DFT results

| Crystal | System | Method | Remark | Result |
|---|---|---|---|---|
| F/Al(100) with 3.1 F atoms nm⁻² adsorbed on the originally clean surface | reaction 1/2 F2(g) → F(surface), A = 1.27 nm² per surface cell | rev-vdW-DF2//r2SCAN+rVV10 | r2SCAN+rVV10 missed its lab check; a rebuilt layer, which a real surface needn't reach | mean reaction energy between zero coverage and this coverage -4.45 eV; mean ΔE_rxn from 0.8 nm⁻² up to this coverage -4.53 eV |
| initially bare GaN(10-10), after replacing 4.1 N per nm² by 3 Cl each | reaction N(surface) + 3 HCl(g) → 3 Cl(surface) + NH3(g), A = 0.99 nm² per surface cell | HSE06//r2SCAN+rVV10 | not checked against measurements; a rebuilt layer, which a real surface needn't reach | mean reaction energy between zero coverage and this coverage -3.17 eV; mean ΔE_rxn from 3.0 nm⁻² up to this coverage -2.54 eV |
| initially clean Ge(100)-p(2×2) with buckled dimers after adsorption of 12.5 Br atoms per nm² | reaction Br(g) → Br(surface), A = 1.28 nm² per surface cell | rev-vdW-DF2//r2SCAN+rVV10 | r2SCAN+rVV10 missed its lab check on metals; a rebuilt layer, which a real surface needn't reach | mean reaction energy between zero coverage and this coverage -2.56 eV |
| H/Cu(110) with 5.6 H atoms nm⁻² adsorbed on the originally clean surface | reaction 1/2 H2(g) → H(surface), A = 0.72 nm² per surface cell | r2SCAN+rVV10 | this method missed its lab check | mean reaction energy between zero coverage and this coverage -0.31 eV; mean ΔE_rxn from 2.8 nm⁻² up to this coverage -0.31 eV |
| structurally rearranged, initially clean (001) face of monoclinic HfO2 that has adsorbed 8.5 HF molecules per square nanometer | reaction HF(g) → HF(surface, split or whole), A = 1.05 nm² per surface cell | rev-vdW-DF2//r2SCAN+rVV10 | not checked against measurements; a rebuilt layer, which a real surface needn't reach | mean reaction energy between zero coverage and this coverage -1.73 eV; mean ΔE_rxn from 5.7 nm⁻² up to this coverage -1.25 eV |
| Si(111) slab with H surface coverage of 11.7 atoms per square nanometre, built from the bare (2×2) surface with adatoms and rest atoms | reaction H(g) → H(surface), A = 1.53 nm² per surface cell | RPBE//r2SCAN+rVV10 | r2SCAN+rVV10 missed its lab check on metals; a rebuilt layer, which a real surface needn't reach | mean reaction energy between zero coverage and this coverage -2.86 eV |
| initially bare MgO(100), after replacing 2.8 O per nm² by 2 Br each | reaction O(surface) + Br2(g) → 2 Br(surface) + 1/2 O2(g), A = 1.41 nm² per surface cell | r2SCAN+rVV10 | not checked against measurements; a rebuilt layer, which a real surface needn't reach | mean reaction energy between zero coverage and this coverage 0.38 eV |
| initially bare monoclinic ZrO2(-111), after replacing 0.8 O per nm² by 2 Cl each | reaction O(surface) + 2 HCl(g) → 2 Cl(surface) + H2O(g), 1.33 nm² cell | r2SCAN+rVV10 | not checked against measurements | mean reaction energy between zero coverage and this coverage -2.45 eV |
| Br/Ru(0001) with 7.9 Br atoms nm⁻² adsorbed on the originally clean surface | reaction 1/2 Br2(g) → Br(surface), A = 0.76 nm² per surface cell | r2SCAN+rVV10 | this method missed its lab check | mean reaction energy between zero coverage and this coverage -2.26 eV; mean ΔE_rxn from 5.3 nm⁻² up to this coverage -1.16 eV |
| initially bare Pd(110), after adsorbing 1.2 Cl per nm² | reaction Cl(g) → Cl(surface), 0.86 nm² cell | r2SCAN+rVV10 | this method missed its lab check; its electronic state is in doubt; r2SCAN+rVV10's magnetism here may be an artefact | mean reaction energy between zero coverage and this coverage -3.52 eV |
| Cl/Ag(100) with 6.0 Cl atoms nm⁻² adsorbed on the originally clean surface | reaction 1/2 Cl2(g) → Cl(surface), A = 1.33 nm² per surface cell | RPBE//r2SCAN+rVV10 | r2SCAN+rVV10 missed its lab check | mean reaction energy between zero coverage and this coverage -1.33 eV; mean ΔE_rxn from 3.0 nm⁻² up to this coverage -1.28 eV |
| anatase TiO2(001) with 4.7 terminal OH nm⁻², after F substitution of 1.6 OH nm⁻² | reaction OH(surface) + HF(g) → F(surface) + H2O(g), A = 1.28 nm² per surface cell | r2SCAN+rVV10 | not checked against measurements; a rebuilt layer, which a real surface needn't reach | mean reaction energy between zero coverage and this coverage -0.43 eV; mean ΔE_rxn from 0.8 nm⁻² up to this coverage -0.40 eV |